Within rev-vdW-DF2, SiOH_ad → OH_ad + Si_ad on Si-terminated Mo3Si (110) (remark: not checked against measurements) is found to have a surface reaction energy ΔE, each adsorbate in its own cell of 0.01 eV.
the gas-phase silylation NiCp2 + SiH4 → Ni(SiH3)Cp + CpH was studied in ωB97M-V//ωB97X-D3(BJ) (remark: not checked against measurements), where its enthalpy of reaction at 298 K equals 146.4 kJ/mol, its reaction Gibbs energy ΔrG at 100 °C and 1 bar equals 120.0 kJ/mol, its reaction Gibbs energy ΔrG at 200 °C and 1 bar equals 113.3 kJ/mol, its reaction Gibbs energy ΔrG at 300 °C and 1 bar equals 106.7 kJ/mol and its reaction Gibbs energy ΔrG at 400 °C and 1 bar equals 100.1 kJ/mol.
Within ωB97M(2) with measured sublimation enthalpies and rev-vdW-DF2's formation energy of the solid, the reaction NbCp(CO)4(g) + 4 SiH3Cl(g) → NbSi2(s) + 5/3 CH3CCH(g) + 2 SiCl2(g) + 4 CO(g) + 31/6 H2(g) (remark: the same calculation in ωB97M-V missed its lab check) is found to have an enthalpy change of the reaction at 298 K of 5.31 eV.
Within ωB97M-V//PBE0-D3(BJ), the gas-phase reaction Ge(hfac)2 + H2O → Ge(OH)(hfac) + Hhfac (hfac: hexafluoroacetylacetonato) (remark: not checked against measurements) is found to have a reaction enthalpy at 298 K of 26.7 kJ/mol, a ΔG (298 K, 1 bar) of 13 kJ/mol, a ΔG (500 K, 1 bar) of 1 kJ/mol and a ΔG (700 K, 1 bar) of -11 kJ/mol.
a free-standing (001) film of 6 cation layers cut from polar orthorhombic (Pca21) HfO2 (polar axis c, with 3 H2O taken up on each face per 26 Å² cell, faces named by its polarization as cut) was studied in LDA on r2SCAN+rVV10 geometries (remark: not checked against measurements; the film left that phase as it relaxed, and what it became depends on the search; some molecules are loosely bound and turn easily; sensitive to the arrangement of H), where its E_vac at the face with positive polarisation charge referenced to E_vac at the face with negative polarisation charge equals -1.31 eV.
Within DFT-PBEsol, Cu at a Σ = 5 (001) twist boundary in fcc Ir (A = 0.74 nm² per solute) (remark: the same calculation in r2SCAN missed its lab check) is found to have a minimum segregation energy over all sites, relative to a substitutional site in bulk Ir (negative if bound) of -0.26 eV.
Within rev-vdW-DF2, scandium trialuminide(100) surface (Pm-3m) (outer planes as cut: Al2/AlSc/Al2/AlSc at depths of 0.0/2.0/4.1/6.1 Å) (remark: not checked against measurements) is found to have a workfunction of 4.5 eV.
Within RPBE//PBE0-D3(BJ), the gas-phase reaction Ta3F15 → 3 TaF5 (remark: not checked against measurements) is found to have an enthalpy of dissociation at 298 K of 70.7 kJ/mol.
Within optB88-vdW//rev-vdW-DF2, an acac adlayer on Al/Co-terminated CoAl(110) (1.6 nm² cell, acac: acetylacetonate) (remark: not checked against measurements; the surface itself rearranges) is found to have a ΔEf per adsorbate at θ = 3.8 nm⁻² (ref. CH4(g), H2O(g), H2(g)) of 4.00 eV.
Within DD-PBE0 on HSE06 geometries, interstitial Cu in α-quartz SiO2 (P3221) (charge 0, spin 1/2, about C2 symmetry, nucleus: Cu with 2 O at 2.15 to 2.16 Å and 1 Si at 2.33 Å, part of the defect and with the most spin) (remark: transition-metal guests' couplings missed their lab check; this charge is never the stable one; much of the isotropic part may be the PAW potential's error; the orbital term is left out, and may be large) is found to have a ⁶³Cu isotropic hyperfine constant of 3676 MHz.
Within hybrid DFT (HSE06), zirconium at an interstitial site (Zr_{i}) in silicon (total magnetic moment 3 μB for q = +1 and 2 μB for q = 0) (remark: the spin is unsure) is found to have a mass-weighted displacement ΔQ between charge states +1 and 0 of 0.80 amu^½ Å and a peak atomic displacement for the +1/0 charge-state pair of 0.04 Å.
gaseous [V(SH)4]2 was studied in r2SCAN-D4//PBE0-D3(BJ) (remark: a ground state's spin is unsure), where its energy of the BS singlet above the triplet equals 1.6 kJ/mol.
self-trapped holes (a peroxide at charge +2) in amorphous In-Ga-Zn oxide (In:Ga:Zn = 3:2:1) was studied in hybrid DFT (HSE06) (remark: a learned potential made the glass; not checked against measurements, and a related check on crystals missed), where its standard deviation of the transition level ε(+2/0) over sites at the valence band maximum equals 0.17 eV and its standard deviation among valence-band-edge sites of the +2/0 charge-state transition level referenced to the valence band maximum equals 0.16 eV.
polar orthorhombic HfO2 with both Sn substitution (6.25% of cation sites) and uncompensated O-site vacancies (3.12% of O sites) (unstressed, a single quasi-random Hf30Sn2O62 supercell, uniform P reversal in which polar and spacer layers trade places) was studied in DFT (r2SCAN) (remark: the same calculation in r2SCAN+rVV10 missed its lab check; another path to the same state is lower; real films switch at far lower fields), where its Ec,int from the path's maximum slope, forward direction equals 14.4 MV/cm and its ideal coercive field from the steepest point of the switching energy profile, backward equals 12.3 MV/cm.
Si_Ni–Ni_i defect pair in nickel monosilicide (Pnma) (most stable configuration found) was studied in PBEsol + dilute-defect thermodynamics with r2SCAN vibrations (remark: not checked against measurements), where its log10 of the equilibrium defect concentration per lattice site at 400 °C in the stoichiometric crystal equals -18.3, its log₁₀ of the thermal-equilibrium defect concentration per lattice site at 400 °C for an 0.2 at.% Ni excess equals -23.5 and its log₁₀ of the thermal-equilibrium defect concentration per lattice site at 400 °C for an 0.2 at.% Si excess equals -12.2.
Within HSE06 (partly with r2SCAN force constants) + T-matrix and Boltzmann transport, iron incorporated on the aluminum sublattice (Fe_{Al}) in aluminum arsenide (defect density 1e20 cm-3, -1 charge state, 4 unpaired spins, electron-phonon scattering not included) (remark: the same calculation in r2SCAN missed its lab check on dopants that give free carriers; leaves out scattering by the defect's spin or reorientation) is found to have a lattice thermal conductivity at 300 K with defect scattering from the mass difference only of 76.0 W/mK.
Within DFT (r2SCAN), an O atom (bonded to 1 Ga and 3 Zn; 3.20 Å from the defect) at an O vacancy holding two H (charge +2; as one H on metal and a hydroxyl; the missing O was bonded to 2 In, 1 Ga and 1 Zn; nearest metals Ga at 1.9 Å, Zn at 2.1 Å, In at 2.3 Å, In at 2.5 Å and Zn at 3.3 Å) in amorphous phase of InGaZnO4 (3 K/ps quench) (remark: such values missed their lab check; a learned potential made the glass) is found to have a ¹⁷O quadrupolar coupling constant C_Q of 2.80 MHz and an EFG asymmetry parameter η of 0.54.
Within DFT (r2SCAN), tin incorporated on the selenium sublattice (Sn_{Se}) in zinc selenide is found to have a net atomic charge of Sn from Bader analysis, defect charge state +4 of 0.93 e and a net atomic charge of Sn from Bader analysis, defect charge state -2 of -0.31 e.
Within DFT-PBEsol, a suspended 0.46 nm diameter [110]-oriented nanowire of platinum (Fm-3m) (3 atoms per unit cell) (remark: not checked against measurements) is found to have an energy per atom relative to the bulk crystal at 0 K of 2.077 eV/atom and an excess energy per unit nominal surface area at 0 K of 2.52 J/m².
Zr5Pd9P7 (Amm2) (crystal structure from r2SCAN, cell edges a, c, b in order of increasing length) was studied in DFT-PBEsol, where its ballistic-limit conductance per cross-sectional area, current crossing the (111) plane equals 0.146 ×10¹⁵ S/m².
Within DFT (LDA), rutile TiO2 with 4 Ti replaced by In and 2 oxygen vacancies in a supercell of 8 formula units (lowest arrangement found, stress-free, space group Imma, the ideal rutile cell's axes a ≤ b, single domain at 0 K and fixed strain) (remark: the same calculation in r2SCAN+rVV10 missed its lab check; the rutile cell is probably only metastable; undoped rutile TiO2 comes out much too soft) is found to have a large-signal εr (E ∥ c, ±1 MV/cm) of 24.2, an induced polarisation along the c axis at 1 MV/cm of 2.06 μC cm⁻² and a stored energy density ∫E dP from 0 to 1 MV/cm along c of 1.02 J/cm³.
cyclo[CH(SiI3)CHCHCHCH]* on Si-terminated tetragonal MoSi2(112) was studied in r2SCAN+rVV10//rev-vdW-DF2 (remark: the same calculation in rev-vdW-DF2 missed its lab check), where its surface binding energy of the adsorbate, Eb (negative if bound) equals -2.24 eV and its reaction energy of formation from gaseous HI, SiH4, CH4 and H2 equals 2.25 eV.
gaseous Ni(PH3) (name: (phosphine)nickel) was studied in PBE0-D3(BJ)//ωB97X-D3(BJ), where its singlet–triplet splitting ΔEST (triplet minus singlet, no ZPE) equals 0.12 eV.
Within r2SCAN+rVV10, wurtzite Al0.83Sc0.17N with Lu on 4.17% of the cation sites (stress-free, one quasi-random Al38Sc8Lu2N48 cell, single domain) is found to have a clamped-ion piezoelectric coefficient e33 of -0.50 C/m2, an internal-strain contribution to the piezoelectric constant e33 of 2.47 C/m2 and a C33 at fixed internal atomic coordinates of 402 GPa.
the breakup of free Sn(SH)4⁺ into the SH⁺ fragment ion and its neutral partner Sn(SH)3 was studied in ωB97M-V//ωB97X-D3(BJ) (remark: not checked against measurements), where its ΔE of dissociation at 0 K equals 4.25 eV.
Cd(C3H3N2)(H2O)5⁺ (aq) (octahedral, singlet, ligand bound by 1 ring N; ligand, in any protonation state: pyrazole) was studied in ωB97M-V/SMD//B3LYP-D4 with 12 explicit outer waters, where its total IAO charge on the outer water molecules equals 0.33 e.
gaseous RuI2(CO)4 (name: tetracarbonyldiiodoruthenium) was studied in PBE0-D3(BJ)//ωB97X-D3(BJ) (remark: not checked against measurements; probably a little low, as the bonds to iodine come out too short), where its EA_v equals 1.04 eV and its vertical photodetachment energy of the anion (loosely associated fragments) equals 3.14 eV.
Within r2SCAN-D4/SMD//B3LYP-D4, the aqueous cleavage of the Si-O bond of SiF-O at a corner of the cage Si4O6, whose other corners bear H (a cluster model of SiO2) by F⁻ (3 extra explicit H2O, [etchant] = 1 M, associative alternative to the lowest pathway found) (remark: this method missed its lab check) is found to have a Gibbs energy of activation at 25 °C taken as the largest increase from the reactants or any preceding minimum of 40.6 kJ/mol.
Within ωB97M-V//ωB97X-D3(BJ), the gas-phase dissociation AlH2(NHtBu)⁺ → AlH(NHtBu)⁺ + H (remark: not checked against measurements) is found to have a ΔE of dissociation at 0 K of 1.42 eV.
Within PBE0-D3(BJ)//ωB97X-D3(BJ), the gas-phase dissociation PhCN → Ph + CN (parent molecule: benzonitrile) (remark: not checked against measurements) is found to have a BDE at 0 K of 5.89 eV.
the gas-phase dissociative ionization e⁻ + GaMe(CF3) → Ga(CF3) + CH3⁺ + 2 e⁻ was studied in PBE0-D3(BJ)//ωB97X-D3(BJ) (remark: not checked against measurements), where its 0 K thermochemical threshold energy equals 11.36 eV.
Within LAK on r2SCAN geometries, an O atom (bonded to 4 Zn; 3.77 Å from the defect) at an O vacancy holding two H (charge 0; as two H on metals; the missing O was bonded to 2 In and 2 Zn; nearest metals Zn at 1.9 Å, In at 2.1 Å, In at 2.2 Å, Zn at 3.0 Å and Zn at 3.3 Å) in amorphous In-Zn mixed oxide with a molar In-to-Zn ratio of 1:2 (remark: such values missed their lab check; a learned potential made the glass) is found to have a ¹⁷O quadrupolar coupling constant C_Q of -0.87 MHz.